## V_O–NH complex near the o-Hf₀.₅Zr₀.₅O₂(100)/a-SiO₂ interface, 0.3 Å beyond interface 1, inside orthorhombic Hf₀.₅Zr₀.₅O₂
TASK results
remark: one site in one model; the same calculation in HSE06 missed its lab check
(0/-1) charge transition level above the VBM of orthorhombic Hf₀.₅Zr₀.₅O₂: 5.01 eV

## O vacancy near the o-Hf₀.₅Zr₀.₅O₂(100)/a-Al₂O₃ interface, at a depth of 2.9 Å in amorphous Al₂O₃ from interface 2, 3-fold coordinated by Al
r2SCAN meta-GGA results
remark: one site in one model; one charge is only metastable; the glass itself may hold the carrier; a lower structure may be missing; the same calculation in HSE06 missed its lab check
(+2/+1) charge transition level above the VBM of orthorhombic Hf₀.₅Zr₀.₅O₂: 4.86 eV